crystal & case & functional & remark & result \\
\hline
alpha-cristobalite SiO$_{2}$ (101) surface carrying 4.9 × 10¹⁴ single silanols/cm² & band of the O-H stretch of weakly hydrogen-bonded OH bonded to Si (the lower in wavenumber of 2 such; 4 modes per cell), 1.6 nm² surface cell & PBEsol & - & mean length of the stretching bonds 0.984 Å \\
adsorbate-free β-Si$_{3}$N$_{4}$(0001) surface & band of the C-H stretch of CH3 bonded to two Si (the highest in wavenumber of 3 such; one mode per cell) at the reacting site after the step SiMe3(NMe2) → SiMe3* + NMe2*, 1.5 nm² surface cell & r2SCAN+rVV10 & the product may have lower forms & mean length of the stretching bonds 1.089 Å; Cartesian force constant between the bond's two atoms (along the bond) 31.5 eV/Å² \\